Ca3Pt3Zn (Cmcm) by r2SCAN -> colour CIELAB (L*) 73, colour CIELAB (a*) 3, colour CIELAB (b*) 7, colour CIELAB (C*) 8
MgAg8 (I4/mmm) by r2SCAN -> colour CIELAB (L*) 98, colour CIELAB (a*) -2, colour CIELAB (b*) 5, colour CIELAB (C*) 5
Sc2NiPt (Amm2) by r2SCAN -> colour CIELAB (L*) 79, colour CIELAB (a*) -2, colour CIELAB (b*) 4, colour CIELAB (C*) 5
Ba5AuZn4 (P4/mmm) by r2SCAN -> colour CIELAB (L*) 79, colour CIELAB (a*) -5, colour CIELAB (b*) -5, colour CIELAB (C*) 7
Ba2RhCuGa6 (R-3m) by r2SCAN -> colour CIELAB (L*) 81, colour CIELAB (a*) -2, colour CIELAB (b*) 3, colour CIELAB (C*) 3
Zr3Tc (Immm) by r2SCAN -> colour CIELAB (L*) 78, colour CIELAB (a*) 1, colour CIELAB (b*) -3, colour CIELAB (C*) 3
Pd2AgGa2 (P4/mbm) by r2SCAN -> colour CIELAB (L*) 76, colour CIELAB (a*) -1, colour CIELAB (b*) -2, colour CIELAB (C*) 3
LaZn4Ge3 (P4/mmm) by r2SCAN -> colour CIELAB (L*) 80, colour CIELAB (a*) 1, colour CIELAB (b*) -1, colour CIELAB (C*) 2
Mg5HfPt6 (Cmmm) by r2SCAN -> colour CIELAB (L*) 82, colour CIELAB (a*) 2, colour CIELAB (b*) 4, colour CIELAB (C*) 5
ordered Hf0.25Zr0.75Zn (P4/mmm) by r2SCAN -> colour CIELAB (L*) 80, colour CIELAB (a*) -3, colour CIELAB (b*) 3, colour CIELAB (C*) 4
CeCoSb2 (P4/nmm) by r2SCAN -> colour CIELAB (L*) 75, colour CIELAB (a*) 3, colour CIELAB (b*) 6, colour CIELAB (C*) 7
La8Ga2Bi (C2/m) by r2SCAN -> colour CIELAB (L*) 83, colour CIELAB (a*) -1, colour CIELAB (b*) 3, colour CIELAB (C*) 3